First-principles data

r2SCAN+D3(BJ) gives the point defect Sb<sub>Se</sub> (site 2 of 2) in zirconium diselenide (ZrSe<sub>2</sub>) [P6<sub>3</sub>/mmc] (1/24 substitution) a substitution energy of 2.21 eV.